Computed values

Within r2SCAN, a Zn atom (neighbours O at 1.91, 2.01, 2.02 and 2.12 Å; H at 1.79 Å; nearest metal In at 3.04 Å; 1.79 Å from the defect) at interstitial H (charge 0; as H on metal; nearest metals Zn at 1.8 Å, Zn at 1.8 Å, Zn at 3.4 Å, Zn at 3.4 Å and Ga at 3.5 Å) in low-density amorphous InGaZnO4 (5.53 g/cm³) (remark: a learned potential made the glass; this form is never the stable one in HSE06) is found to have a site-projected s spin magnetisation (PAW sphere) of -0.010 electrons, a p-orbital spin population in the atom's PAW sphere of 0.006 electrons and a d component of the site-projected spin magnetisation (PAW sphere) of 0.069 electrons.

Within r2SCAN+rVV10, Sn(NMe2)4 adsorbed on Ru(0001), with a quarter layer of O in hcp hollows (2×2) (coverage 0.99 per nm², intact) (remark: at best metastable, as a reacted form is lower in r2SCAN+rVV10; a bond of the surface opens) is found to have a length of the shortest adsorbate-to-surface Sn-Ru bond of 2.83 Å, a length of the shortest adsorbate-to-surface N-Ru bond of 2.15 Å, a largest change in Sn-N bond length on adsorption of 0.363 Å, a largest change in C-N bond length on adsorption of 0.014 Å and a largest change in C-H bond length on adsorption of 0.014 Å.

TaRuP in Pnma (r²SCAN meta-GGA geometry, axes labelled c, a, b from longest to shortest) was studied in HSE06, where its ⟨vF⟩ equals 4.15 ×10⁵ m/s.

Within RPBE + transition-state theory with r2SCAN vibrations, a vacant Si site on the Si-terminated (021) facet of ZrSi2 in the C49 structure (ideal bulk termination) (remark: the same calculation in r2SCAN missed its lab check on pure metals' adatoms; another, rearranged cut of this plane is lower; this ideal face wouldn't be stable in equilibrium) is found to have a log10 of the single-defect diffusivity transverse to [100] in cm² s⁻¹ at 300 °C of -16.4, a log10 of the surface mass-transport diffusivity δD (cm³/s) at 100 °C across [100], stoichiometric crystal of -37.6, a log10 of the surface mass-transport diffusivity δD (cm³/s) at 300 °C across [100], stoichiometric crystal of -27.8 and a log10 of the surface mass-transport diffusivity δD (cm³/s) at 400 °C across [100], stoichiometric crystal of -25.0.

Within transition-state theory with Eckart tunneling on r2SCAN-D4//ωB97X-D3(BJ), the gas-phase reaction Hf(CH3O)(MeCp)2(CH3) + Si(OH)(NH2)3 → Hf(OSi(NH2)3)(CH3O)(MeCp)(CH3) + MeCpH (second reactant: a molecular model of a silanol on nitride; surface modeled: silicon nitride; MeCpH: 1-methylcyclopentadiene) (remark: not checked against measurements) is found to have a log10 rate constant (cm3 molecule-1 s-1, 100 °C, high-P limit) of -20.5, a log10 rate constant (cm3 molecule-1 s-1, 200 °C, high-P limit) of -19.8, a log10 rate constant (cm3 molecule-1 s-1, 300 °C, high-P limit) of -19.3 and a log10 rate constant (cm3 molecule-1 s-1, 400 °C, high-P limit) of -18.9.

Within RPBE + dilute-defect thermodynamics, Al5Mo in R-3c (0.2 at.% excess Mo) (remark: the same calculation in r2SCAN missed its lab check on diffusion in compounds; a lower path may exist) is found to have a c-axis effective activation energy for diffusion mediated by Al interstitials at 300 °C, E_f + Em of 5.02 eV and a c-axis effective activation energy for diffusion mediated by Mo interstitials at 300 °C, E_f + Em of 5.03 eV.

Within HSE06 on r2SCAN geometries, Pb on Si's site at the 90° Shockley partial in silicon in Fd-3m (Burgers vector 1/6⟨112⟩, line along ⟨110⟩, glide plane (111), core structure: glide set, with the double-period reconstruction, one defect per 15.4 Å of line) (remark: the same calculation in r2SCAN missed its lab check) is found to have a binding energy to the dislocation in charge state 0 (positive = attractive) of 0.62 eV.

An O atom (neighbours Zn at 1.89 Å (which has 5 O), Ga at 2.01 Å (5 O), In at 2.13 Å (5 O), Ga at 2.13 Å (5 O); 3.83 Å from the defect) at an O vacancy holding two H (charge 0; as two H on metals; the missing O was bonded to 2 In and 1 Ga; nearest metals In at 1.8 Å, Ga at 2.1 Å, In at 2.4 Å, Ga at 3.1 Å and Zn at 3.4 Å) in amorphous InGaZnO_x (In/Ga/Zn molar ratio 3/1/2) was studied in r2SCAN (remark: such values missed their lab check; a learned potential made the glass; includes a lasting rearrangement of the glass), where its nuclear quadrupole coupling constant C_Q of ¹⁷O equals 2.63 MHz and its asymmetry ηQ of the quadrupole coupling tensor equals 0.43.

the gas-phase dissociative ionization e⁻ + MgCl(NCO) → MgCl + NCO⁺ + 2 e⁻ was studied in ωB97M-V//ωB97X-D3(BJ) (remark: not checked against measurements), where its Eth (thermochemical, 0 K) equals 16.42 eV.

the intermediate in the aqueous cleavage of the Ga-O bond of GaF2(H2O)-OGa(OH)2(H2O) (a cluster model of Ga2O3) by HF with H3O⁺ (3 further explicit waters, etchant at 1 mol/L, its parts already together, a path on which the metal first binds the new group; at this point: with the bond whole and a new group other than water on the metal) was studied in ωB97M-V/SMD//B3LYP-D4, where its WBI of the Ga–O bond to the leaving group equals 0.47, its IAO partial charge of the central Ga equals 1.46 e and its IAO-derived partial atomic charge on the O being displaced equals -0.81 e.

A vacancy–N defect pair (VO–NO) in beta-gallium oxide (charge -1, on the O site with 3 Ga at 1.84 to 1.94 Å and the O site with 4 Ga at 1.87 to 2.07 Å, atom: Ga with 4 O at 1.92 to 2.12 Å and 1 N at 1.94 Å, 1.9 Å from the defect) was studied in r2SCAN ΔSCF (remark: such values missed their lab check, which had only other elements), where its Ga 2p XPS chemical shift vs. the equivalent site in the defect-free crystal equals -0.50 eV, its Ga 2p binding energy minus its site-averaged value in the defect-free lattice equals -0.55 eV, its Ga 2p BE shift due to initial-state effects, relative to the same lattice site in the pristine bulk equals -0.20 eV and its final-state contribution to the Ga 2p core-level shift relative to the same site in the perfect crystal equals -0.30 eV.

the splitting of Al(CH3)Cl* into AlCl* and CH3* on the Al3Ti(110) surface with aluminum as the outermost layer was studied in RPBE//rev-vdW-DF2 (remark: this method puts whole depositions too far uphill), where its reaction energy with each species adsorbed separately equals 0.41 eV.

gaseous MoMe (name: methylmolybdenum) was studied in ωB97M-V//ωB97X-D3(BJ), where its proportion of Mo 5s character in the vertically ionised molecular orbital equals 62 %, its proportion of Mo 4d character in the vertically ionised molecular orbital equals 26 %, its proportion of C 2p character in the vertically ionised molecular orbital equals 8 % and its hole-orbital RMS radius (vertical ionisation) equals 1.8 Å.

Within HSE06-D3(BJ)//r2SCAN+rVV10, an inhibitor layer of butanethiol (bound by BuSH + F* → C4H9S* + HF) on amorphous HfO2 with 6.7 F per nm² (1.19 nm² cell) (remark: r2SCAN+rVV10 missed its lab check on layers' densities and losses; one patch of a glass that a learned potential made; sensitive to the site; the full layer is unfavourable at 200 °C and 100 Pa; the slab has a lower form; this layer may not form) is found to have a θ_sat, until sites run out or further molecules gain over 0.8 eV less than the first of 4.2 molecules per nm².

Within rev-vdW-DF2, H at a subsurface interstitial site of Rh(111) (14.2 H/nm² adlayer (8 per cell), weakest-bound atom placed in its most stable position at most 2.15 Å beneath the surface, all others adsorbed) is found to have a frequency ν of the softest of the three localized H modes with the host held fixed of 654 cm⁻¹, a ν_mid(H) (middle of 3 modes, fixed host) of 741 cm⁻¹ and a ν_max(H) (highest of 3 modes, fixed host) of 751 cm⁻¹.

Within r2SCAN-D4//PBE0-D3(BJ), the gas-phase reaction [AlH2Br]2 → 2 AlH2Br (remark: not checked against measurements) is found to have a dissociation enthalpy at 298 K of 131.6 kJ mol⁻¹.